DFT results

[DFT-r2SCAN] IrCoV [P21/m, #11]: G = 87 GPa, elastic modulus = 232 GPa
[DFT-r2SCAN] Sc5AgS8 [F-43m, #216]: G = 23 GPa, elastic modulus = 63.5 GPa